PBEsol predicts that Sn substituting for Al in NiAs-type AlP (P63/mmc) (1 in 36) has an energy of substitution of 1.33 eV.
LDA predicts that Cl on the Se site (ClSe) in Zn3SSeTe (Imm2, no. 44) (1/5 substitution) has a theoretical widest band gap in the vicinity of the Fermi level of 0.829 eV and a theoretical energy separation between the highest filled and lowest empty states of 0.000 eV.
PBEsol gives Ag2Cu (110) (P4/nmm, no. 129) (8.0 Å thin film) a mean density of states in a window of roughly ±0.2 eV centred on EF of 0.295 states/eV per atom.
r2SCAN gives Ti on the Mo site (TiMo) (site 1 of 2) in NbMo5Ir2 (P-4m2, no. 115) (1/20 substitution) a unit-cell parameter a of 4.992 angstrom, a c lattice constant of 5.011 angstrom, a ⟨d⟩ from the doped site to its 14 NNs of 2.902 angstrom and a relative change in volume per atom of 0.055 %.
HSE06 gives the (11-20) surface of CdHg2ZnS4 (P3m1) (10.1 Å film) a theoretical band gap Eg of 1.99 eV.
PBEsol gives Se on the Sb site (SeSb) (site 1 of 4) in In4Ga4As3Sb5 (Cm, no. 8) (Se doping level: 20%) a theoretical energy separation between the highest filled and lowest empty states of 0.000 eV.
r2SCAN predicts that lithium metaplumbate (010) (C2/c, no. 15) (9.3 Å thin film) has a VBM depth below vacuum of 5.63 eV.
PBEsol+DMFT predicts that Ti2CrMnO8 (Cm, no. 8) has a largest paramagnetic-state d-shell local moment at long times of 2.897 Bohr magnetons and a maximum instantaneous local moment of a d shell of 3.098 Bohr magnetons.
BEEF-vdW predicts that Au2SiSb5Se6 (P1, no. 1) (closely spaced impurity pair) has a mean density of states in a window of roughly ±0.4 eV centred on EF of 0.350 states/eV per atom.
r2SCAN gives a neutral Au-on-Bi antisite defect (AuBi) in Mg6AuBi2 (P-62m, no. 189) (supercell of 27 atoms) an average outward displacement of the defect's nearest neighbors of -0.188 angstrom and a maximum host-atom displacement Δr_max of 0.253 angstrom.
SevenNet-0 (machine-learned potential) predicts that RuCoCu (P-3m1) has a C44 of 20.01 GPa, a Poisson's ratio νH in the Hill approximation of 0.406, a longitudinal wave velocity of the polycrystalline aggregate of 4.996 km s⁻¹, a transverse wave speed cT in a polycrystalline solid of 1.989 km s⁻¹ and a Debye temperature from elastic constants of 289.6 K.
r2SCAN+rVV10 gives Y substituting for Hf in Hf2ZrTiSe8 (P2/m) (1 in 6) a theoretical widest band gap in the vicinity of the Fermi level of 0.342 eV and a theoretical energy separation between the highest filled and lowest empty states of 0.000 eV.
AM05 gives MoTlO4 (Cmmm, no. 65) (remark: doubtful: it relaxed to a cell whose proportions differ from the given one's by over 8%) a theoretical band gap Eg of 0.00 eV.
mTASK gives the (100) surface of Ca2HfO4 (Pbam) (14.2 Å film) an E_vac − E_CBM of 0.73 eV.
PBEsol gives Hg on the Cd site (HgCd) (site 6 of 6) in cadmium sulfide (Cm, no. 8) (1/18 substitution) an energy of substitution of 0.91 eV.
HSE06 gives Zn5SSe2Te2 (010) (Cm, no. 8) (4.1 Å thin film) a theoretical minimum direct energy gap of 3.417 eV.